Computed values

| Formula | Space group | Case | Functional | Remark | Enthalpy of formation [eV atom⁻¹] |
|---|---|---|---|---|---|
| yttrium niobium indium carbide (YNbInC) | P63mc | - | PBE | - | -0.5 |
| SnZrS3Se | P3m1 | - | PBE+D3(BJ) | - | -0.8 |
| hafnium zirconium nitride (HfZrN2) | Cm | - | SevenNet-l3i5 (machine-learned potential) | - | -1.8 |
| Mg3CdS3Se | Amm2 | - | PBE+D3(BJ) | doubtful: it includes the strain energy of another functional's geometry | -1.2 |
| sodium bismuth zirconium oxide (NaBiZr2O6) | Pmm2 | - | PBEsol | - | -2.7 |
| lead hafnium zirconium oxide (Pb2HfZrO6) | P4/mmm | - | PBE | doubtful: it includes the strain energy of another functional's geometry | -2.5 |
| GeBi2Sb2Te7 | P3m1 | - | vdW-DF-cx | doubtful: it includes the strain energy of another functional's geometry | -0.2 |
| ZrPb2GeN4 | Cm | - | optB88-vdW | - | -0.5 |
| Ti2CSi | Pmc21 | - | r²SCAN+SOC | doubtful: it includes the strain energy of another functional's geometry | -0.5 |
| strontium calcium titanium oxide (SrCaTi2O6) | P4/mmm | - | LDA | doubtful: it includes the strain energy of another functional's geometry | -3.6 |
| potassium lanthanum hafnium oxide (KLaHf2O6) | Fm-3m | - | PBE | - | -3.2 |
| magnesium hafnate | I4/mcm | - | LDA | doubtful: it includes the strain energy of another functional's geometry | -3.1 |
| GeHf2N4 | P21/m | - | MACE-MPA-0 (machine-learned potential) | - | -1.1 |
| lanthanum yttrium oxide (La3YO6) | R-3 | - | vdW-DF-cx | doubtful: it includes the strain energy of another functional's geometry | -3.6 |
| lead cadmium telluride (Pb3CdTe4) | I4/mmm | - | PBEsol | - | -0.3 |
| SnGeSe2 | - | sheet | SevenNet-l3i5 (machine-learned potential) | - | -0.3 |
| Sm-Pr-Co compound SmPrCo17 | R3m | - | PBE | - | -0.1 |
| Cu3Au-type Cu3Pd | - | - | r²SCAN | doubtful: it includes the strain energy of another functional's geometry | -0.1 |
| titanium palladium silicide (TiPdSi2) | Pmmm | - | r²SCAN | - | -0.5 |
| Ge3Bi2Se3Te3 | C2/m | - | PBE | - | -0.1 |
| yttrium scandium indium nitride (YSc2In2N5) | Amm2 | - | LDA | doubtful: it includes the strain energy of another functional's geometry | -1.3 |
| Re3Sb2S3 | P-62m | - | PBE | doubtful: it includes the strain energy of another functional's geometry | 0.4 |
| Ta-Co-Al compound TaCo4Al | P-3m1 | FM | PBE | - | -0.2 |
| Cd2SeSO6 | Pm | - | r²SCAN | doubtful: it includes the strain energy of another functional's geometry | -1.2 |
| Li4AgInSn2 | R-3m | - | PET-OMat-S (machine-learned potential) | - | -0.3 |
| tantalum niobium selenide (TaNbSe5) | I4mm | - | LDA | doubtful: it includes the strain energy of another functional's geometry | -0.2 |
| TiSnSi2O8 | I-4m2 | - | PBEsol | - | -2.6 |
| strontium manganese oxide (Sr2Mn2O5) | P4/mmm | relaxed from P4/mmm | PBEsol | not the ground state | -2.3 |
| Eu2STe | P4/mmm | - | PBE | - | -1.8 |
| SnZrCaPbO6 | F-43m | - | rSCAN | doubtful: it includes the strain energy of another functional's geometry | -2.6 |
| YLaH6O6 | P-6 | - | MACE-MPA-0 (machine-learned potential) | - | -2.1 |
| Mg7S6Se | Imm2 | - | LAK | doubtful: it includes the strain energy of another functional's geometry | -1.7 |